Task: estimate the r2SCAN+rVV10 with HSE06 band edges result for the V_N defect in C7H6Cl2N4 (#14) (4e site (0.23, 0.74, 0.64), in equilibrium with the decomposition products of the host).
Answer: defect formation energy at mid-gap 0.60 eV

Q: What does r2SCAN+rVV10 give for HgCdS2 (01-18) (#160) (terminated by HgCdS2 over HgCdS2, from the bulk band edges)?
A: The IP is 5.94 eV.